Calculated properties

HSE06 predicts that the KGeF3(010) surface [P21/m] (11.2 Å thick) has a γ_surf of 0.18 J m-2.
MACE-MPA-0 (machine-learned potential) predicts that a neutral Pu vacancy defect in fcc plutonium(II) hydride (H-rich case, periodic cell with 24 atoms) (remark: not the ground state) has a defect formation energy of 1.19 eV.
MACE-MPA-0 (machine-learned potential) gives AlNi3Ta2 [P63/mmc] a volume of 13.5 Å³/atom.
vdW-DF-C09 gives the CdAuKS2(010) surface [P2/c] (5.3 Å thick) a γ_surf of 0.77 J m-2.
B3LYP gives a C atom occupying a N lattice site (next to 3 Zr) in Zr3Si3N8 [R3] (1 out of 16) (remark: doubtful) a computed width of the largest electronic gap close to EF of 1.798 eV.
PBEsol predicts that the (11-20) surface of SrCoGe2 [R-3m] (4.0 Å film) (remark: doubtful: the average over energy may be far from the value at the Fermi level itself, and can even change the other way) has a N(E) within ~0.2 eV of EF of 0.919 states/eV per atom.
HSE06 predicts that a neutral Mo vacancy defect (site 4 of 4) in Mo4WTaP6 [P1] (cell size N_atoms = 36) has a N(E) within ~0.4 eV of EF of 0.327 states/eV per atom.
PBEsol predicts that neutral antisite Sc on the Ni sublattice in AuNi2Sc [P4/mmm] (32-atom supercell, referenced to the pure elements) has a defect formation energy of 1.18 eV.
HSE06 gives GaSrSi [P-6m2] a computed band gap Eg of 0.00 eV.
PET-OMat-S (machine-learned potential) predicts that Ge substituting for P (site 5 of 5) in Ba2P7Br [P21/m] (1 in 28) has a substitutional energy of 1.17 eV.
PBEsol predicts that Zn2PdNb [P4/mmm] has an elastic constant C13 of 158.9 GPa, an elastic constant C33 of 156.4 GPa, an elastic constant C44 of 110.6 GPa, a Poisson's ratio (Voigt–Reuss–Hill average) of 0.385, an aggregate compressional wave velocity VP of 4.769 km s⁻¹ and a polycrystalline transverse sound velocity of 2.061 km s⁻¹.
PBEsol gives Gd substituting for In in Ti2InN [P63/mmc] (1 in 8) a substitutional energy of 1.05 eV.
PBEsol gives an As atom occupying a Te lattice site in Pb7S6Te [R-3m] (1 out of 4) a substitutional energy of 1.16 eV.
HSE06 predicts that Ga substituting for Zn in HgZnSe2 [I-42d] (1 in 8) has a computed width of the largest electronic gap close to EF of 0.789 eV and a computed HOMO-LUMO gap of 0.000 eV.
HSE06 gives a neutral C interstitial in Ca2Ni4ZnP3 [P-4m2] (30-atom cell, from the pure elements) (remark: doubtful: it includes the strain energy of another functional's geometry) a defect formation energy of 2.19 eV.
r2SCAN+SOC predicts that a neutral Rh interstitial in Zn2RhLa6 [P-62m] (27-atom supercell, referenced to the pure elements) has a defect formation energy of -1.44 eV.